Formula & Case & Theory & Remark & Result \\
\hline
α-cristobalite SiO2(101) with 4.9 single silanols per nm² & reaction O-Fe(iPr-amd)* + H2O → O-Fe(OH)* + HiPr-amd (co-reactant's ligand exchange; following O-H* + Fe(iPr-amd)2 → O-Fe(iPr-amd)* + HiPr-amd; the grafted Fe is bonded to one O and one OH of the surface; iPr-amd = N,N'-diisopropylacetamidinato), 1.63 nm² cell & rev-vdW-DF2//r2SCAN+rVV10 & not checked against measurements & binding energy before reaction (negative if bound) -0.72 eV; energy of the separated products relative to the separated reactants 0.57 eV; energy of the separated products relative to the separated reactants, at the best site found 0.28 eV; reaction energy ΔE, separated reactants → adsorbed products (before desorption) -1.09 eV; desorption energy of the gas-phase product 1.66 eV \\
homogeneous gas reaction in which WBr5 and TiCl4 swap ligands to yield WBr4Cl and TiBrCl3 & - & ωB97X-D3(BJ) & - & bond length r(W–Br) (reactant 1, reacting bond) 2.39 Å; BO_Mayer(W–Br) of the reacting bond in reactant 1 1.20; W Hirshfeld charge (first reactant) 0.39 e; separation between the Ti and Cl atoms of the second reactant's reacting bond 2.16 Å; BO_Mayer(Ti–Cl) of the reacting bond in reactant 2 1.20; Hirshfeld charge at the Ti center of the second reactant 0.42 e \\
(0001) surface of β-Si3N4 with NH2 and NH coverages of 6.0 and 6.0 nm⁻² & C atom (in C4H13N2Si; bonded to 3 H and C; one of 3 alike) of the adsorbed product of the step N-SiH2(NHtBu)* + NH2 → N-SiH(NH2)(NHtBu)* + H (earlier: SiH2(NHtBu)2 binds at N-H and loses NHtBu as tBuNH2), adsorbed at an areal density of 0.67/nm² & HSE06 ΔSCF on r2SCAN+rVV10 geometries & not checked against measurements; the product may have lower forms & core-level C 1s binding-energy shift (relative to C bonded to 3 H and C in gaseous SiH2(NHtBu)2) -1.06 eV \\
adsorbate-free MgO(100) & band of the rock of CH3 bonded to Mg and Si (mixed with the rock of CH3 bonded to Si; the lower in wavenumber of 2 such; 2 modes per cell) at the reacting site after the step SiMe3(NMe2) → SiMe3* + NMe2*, lateral cell size 1.4 nm² & HSE06-D3(BJ) & such values missed their lab check in r2SCAN+rVV10; the product may have lower forms & harmonic vibrational frequency (intensity-weighted average) 702 cm-1 \\